Task: estimate the r2SCAN on r2SCAN+rVV10 geometries result for a Hf atom (in C8H22HfN3; bonded to 3 N, and to 2 O of the surface) of the adsorbed product of the step O-Hf(NEt2)3* + NH3 → O-Hf(NH2)(NEt2)2* + HNEt2 (earlier: Hf(NEt2)4 binds at O-H and loses NEt2 as HNEt2) on α-cristobalite SiO2(101) surface with 4.9 single silanol groups per nm² (adsorbed at a surface density of 0.61 × 10¹⁴ per cm²) (remark: the product may have lower forms).
Answer: ground-state Bader charge of Hf 2.44 e, final-state Bader charge of Hf, including the core-hole charge 2.48 e and Bader electrons gained by the adsorbate upon core-hole creation (overestimates the charge transfer) 0.22

Task: estimate the r2SCAN result for a Hf atom (bonded to 5 O at 2.03 to 2.15 Å and 3 Ru at 3.05 to 3.57 Å; 2.8 Å into the amorphous HfO2 from the electrode's outer plane) in a stack of amorphous HfO2 between Ru(0001) electrodes (remark: one small model of the interface; the stack has a lower, rebuilt form).
Answer: ground-state Bader charge of Hf 2.55 e and on-site electron population difference, core-hole state minus ground state, in bands within ~1 eV of E_F 0.40

Q: What does r2SCAN give for Cd incorporated on the Hf sublattice (Cd_Hf) in monoclinic hafnia (space group #14) (q = -2)?
A: The average Bader charge of 2 Hf atoms 3.5 Å from the defect center is 2.63 e, the Bader charge on a single O atom at 3.6 Å from the defect centre is -1.29 e and the Bader charge on a single Hf atom at 3.9 Å from the defect centre is 2.62 e.

Q: What does r2SCAN+rVV10 give for Hf adatom on a free-standing InSe monolayer containing a single top-layer Se vacancy (adatom arriving from the upper side, at its relaxed position) (remark: the atom pulls one of the sheet's from its place)?
A: The Bader charge of Hf is 1.34 e, the m_Hirshfeld(Hf) is 0.00 μ_B, the net magnetic moment (spin) is 0 μ_B, the d_min(Hf–Se) is 2.65 Å and the d_min(Hf–In) is 2.82 Å.

Q: What does r2SCAN on r2SCAN+rVV10 geometries give for a Hf atom (in Cl3Hf; bonded to 3 Cl, and to Si of the surface) of the adsorbed product of the step Si-H* + HfCl4 → Si-HfCl3* + HCl on H-terminated Si(100)-(2×1) (one H per dimer atom) (adsorbed at a surface density of 0.85 × 10¹⁴ per cm²) (remark: the product may have lower forms; less sure, as electrons probably drifted into a level that the hole pulls down)?
A: The final-state Bader charge of Hf, including the core-hole charge is 1.81 e and the Bader electrons gained by the adsorbate upon core-hole creation (overestimates the charge transfer) is 0.75.

Q: What does r2SCAN+rVV10 give for one Hf atom on suspended single-layer 1H-MoSe2 with two vertically aligned Se vacancies, one per face (at its adsorption site)?
A: The Bader charge of Hf is 1.23 e, the m_Hirshfeld(Hf) is 0.00 μ_B, the net magnetic moment (spin) is 0 μ_B and the d_min(Hf–Mo) is 2.63 Å.

Task: estimate the r2SCAN result for a zirconium–oxygen divacancy (V_Zr–V_O) in ordered Hf0.5Zr0.5O2 (space group #7) (polar orthorhombic phase, Hf and Zr in alternate (001) planes, charge -2, on the O site with 2 Zr at 2.04 to 2.16 Å and 1 Hf at 2.13 Å, atom: Hf with 6 O at 2.00 to 2.16 Å, 2.3 Å from the defect).
Answer: ground-state Bader charge of Hf 2.61 e and shift in the QTAIM atomic charge of Hf from its value in the defect-free crystal -0.05 e

Q: What does r2SCAN on r2SCAN+rVV10 geometries give for a Hf atom (in C9H24HfN3; bonded to 3 N, and to 2 O of the surface) of the adsorbed product of the step O-H* + Hf(NEtMe)4 → O-Hf(NEtMe)3* + HNEtMe on hydroxyl-terminated bixbyite In2O3(111) with 3.4 bridging OH groups per square nanometer (adsorbed at a surface density of 0.56 × 10¹⁴ per cm²) (remark: the product may have lower forms)?
A: The ground-state Bader charge of Hf is 2.43 e, the final-state Bader charge of Hf, including the core-hole charge is 2.48 e and the Bader electrons gained by the adsorbate upon core-hole creation (overestimates the charge transfer) is 0.39.

Q: What does r2SCAN on r2SCAN+rVV10 geometries give for a Hf atom (in C6H18HfN3; bonded to 3 N, and to 2 As of the surface) of the adsorbed product of the step Hf(NMe2)4 → Hf(NMe2)3* + NMe2* on pristine GaAs(110) (adsorbed at a surface density of 0.74 × 10¹⁴ per cm²) (remark: the product may have lower forms)?
A: The ground-state Bader charge of Hf is 2.18 e.

Task: estimate the r2SCAN result for F incorporated on the O sublattice (F_O) in zircon-type hafnium silicate (charge +1, atom: Hf with 7 O at 2.03 to 2.29 Å and 1 F at 2.28 Å, 2.3 Å from the defect).
Answer: ground-state Bader charge of Hf 2.73 e and shift in the QTAIM atomic charge of Hf from its value in the defect-free crystal -0.01 e